DFT results

Crystal & Space group & Functional & Result \\
\hline
Tl2Ac2ZrSe6 (thallium actinium zirconium selenide) & C2/m, #12 & r²SCAN+rVV10 & mean net atomic charge of Tl from Bader analysis 0.57 e; mean net atomic charge of Ac from Bader analysis 1.99 e; mean net atomic charge of Zr from Bader analysis 2.07 e; mean net atomic charge of Se from Bader analysis -1.20 e \\
GdGa3(BO3)4 & R32 & r²SCAN & electron effective mass m_n* (density of states) 22 m0; effective DOS N_c (T = 300 K) 2.5e+21 cm^-3; CB1–CB2 separation within the CBM spin channel 0.00 eV; E_CBM(opposite spin) − E_CBM 1.18 eV; valence-band hole effective mass 5.2 m0; hole DOS mass m_dh 7.6 m0 \\
Rb2InP (rubidium indium phosphide) & Amm2, #38 & r²SCAN+rVV10 & shortest In–P bond length 2.60 Å; shortest Rb–P bond length 3.54 Å \\
La8Zn2Ge (lanthanum zinc germanide) & C2/m, #12 & r²SCAN & ε_1 at 633 nm -9.8; optical dielectric constant (imaginary part, 633 nm) 23 \\
ordered Sr0.5Ca0.5Zn5 & Pmmm, #47 & r²SCAN & ρ × λ (worst axis) 15.2 ×10⁻¹⁶ Ω m² \\
intermetallic Ba6Ag5Sn & Immm, #71 & r²SCAN & ε_2 at 3 eV excluding the intraband (Drude) term 9.0; ε_2 at 5 eV excluding the intraband (Drude) term 4.5 \\
Mg4Cu2Ga3 & C2/m & r²SCAN & electric field gradient V_zz at Cu 1.61 ×10²¹ V/m²; η_Q(Cu) 0.40; unsigned quadrupole coupling constant (QCC) of Cu 8.54 MHz; highest NQR transition frequency for Cu 4.38 MHz \\
Ni5AlTe2 (nickel aluminum telluride) & I4/mmm, #139 & r²SCAN+rVV10 & DOS at E_F 0.36 per eV per atom \\